DFT results

[r2SCAN] Ba(N3)I (space group I4/mmm): volume per atom = 24.2 A^3/atom
[HSE06] Dy₃CuGeSe₇ (space group P6₃) (remark: 4f levels left out): calculated energy gap = 2.04 eV
[r2SCAN] CsLuF₄ (space group Cmcm): volume per atom = 21.2 A^3/atom
[r2SCAN+rVV10] NaTlO (space group P2₁/m): volume per atom = 19.1 A^3/atom
[r2SCAN, of the electrons alone, at long wavelengths] ScAl3O6 (space group P1): refr. index = 1.637, birefringence magnitude = 0.066
[vdW-DF-cx] Bi₃TeI (space group R3m): ΔEf = -0.17 eV per atom
[r2SCAN] BaCo2Ga9 (space group P6/mmm): ΔEf = -0.34 eV per atom
[r2SCAN] Na5BiO5 (space group C2/m): calculated energy gap = 1.54 eV
[r2SCAN with independent particles and HSE06's gap] Hg₆Sb₂OF₁₂ (space group P1): ε∞ (IPA) = 3.49, Abbe no. = 14.5, spread in the absorption edge across light polarizations = 0.28 eV, maximum theoretical power conversion efficiency (PCE) of a solar absorber layer 500 nm thick = 2.2 %, α(589 nm) = 0.00 per μm
[r2SCAN] LiBF₄ (space group Pna2₁): ΔEf = -3.18 eV per atom; vs lab value: LiBF4 (P3121): formation enthalpy = -1838.4 kJ/mol (298 K)
[PBEsol] Rh₃Pb₃Sn₄ (space group Im3̄m): mean linear thermal expansion coefficient at 300 K (full QHA, PBEsol) = 14.1 ppm/K, PBEsol percentage of the other modes' thermal expansion cancelled at 300 K by phonons that stiffen on expansion = 0.0 %
[r2SCAN, from the optical spectrum] C14 MoBe₂ (space group P6₃/mmc): Drude plasma frequency = 3.81 eV
[HSE06] KNaMg₂H₆ (space group Fm3̄m): calculated energy gap = 3.87 eV
[PBE] Ba₂PdCd (space group Amm2): net magnetic moment μ = 0.00 μB/atom
[HSE06, of the electrons alone, at long wavelengths] ThHgAsP (space group P3m1): birefringence magnitude = 0.223, refr. index = 3.750
[Pollmann-Büttner model on r2SCAN+rVV10, with the ions' screening] CsTlI₂ (space group P4/mmm): direct excitonic binding energy corrected for screening by lattice polarization = 0.0732 eV, exciton radius for the direct transition with phonon screening = 11.5 Å
[HSE06] PdZr₃S₆ (space group P31m): calculated energy gap = 1.23 eV
[r2SCAN+rVV10] monoclinic InSe (space group C2/m): volume per atom = 26.6 A^3/atom
[r2SCAN] BaB₂O₄ (space group C2/c): ΔEf = -2.88 eV per atom
[PBEsol] Na₂SrSe₂ (space group P3̄m1): calculated minimum direct energy gap = 2.34 eV
[r2SCAN+rVV10] Cs₂PtI₆ (space group I4mm): net magnetic moment μ = 0.00 μB/atom
[PBEsol, for the best-conducting or the mean polarisation] BaCu₂Si (space group R3̄m), wavelength: 555, thickness: 10 (remark: above a zero of ε1 at 3.08 eV that is too damped to count): lowest plasmon energy (best-conducting or mean polarization) = 10.65 eV
[r2SCAN+rVV10] Sr₂H₂IBr (space group P2₁/m): calculated minimum direct energy gap = 3.87 eV
[r2SCAN] NiCuSn2 (space group P-3m1): ΔEf = -0.11 eV per atom